crystal; symmetry; case; method; result
ZnPbTi4N2; P-6m2; -; optB88-vdW; density of states within about 0.2 eV of the Fermi level 0.620 states/eV per atom
Cs6RbKCu4P4; Cm; -; DFT (PBEsol); "density 4.463 g/cm³; mean distance to the nearest neighbour 2.858 Å; lattice constant a 12.46 Å; lattice constant b 12.08 Å; lattice constant c 7.478 Å; β of the conventional cell 120.8 °"
Pt₃Co₄Fe₃; P3m1, no. 156; -; PBEsol+DMFT; "largest lasting moment of a d shell in the paramagnet 2.036 μB; largest instantaneous moment of a d shell 2.533 μB; mass enhancement of the quasiparticles 2.844"
LaPdSn2; Cmcm; -; DFT (PBEsol); volume 24.6 Å³/atom
indium β-alumina (Al₁₁InO₁₇); -; -1% biaxial strain in the (10-10) plane; r²SCAN+rVV10; calculated band gap 3.95 eV
YLuAl2O6; P-3m1; -; SG4; calculated smallest direct gap 3.809 eV
Ag₁₀AuPt; Cm, no. 8; +1.6% uniaxial strain along [010]; EAM (force field); volume 16.9 Å³/atom
AlInSb₂; R3m, no. 160; -2% biaxial strain in the (0001) plane; hybrid DFT (HSE06); calculated smallest direct gap 1.026 eV